First-principles data

RaCeO3 (space group No. 74) by r2SCAN -> formation energy per atom -3.4 eV atom⁻¹
Cr3Cl5F (space group No. 65) by r2SCAN+U+rVV10 -> formation energy per atom -1.5 eV atom⁻¹
Sr3Zn2Al4 (space group No. 187) by r2SCAN -> formation energy per atom -0.3 eV atom⁻¹
NiPd2Sn6 (space group No. 14) by r2SCAN -> formation energy per atom -0.2 eV atom⁻¹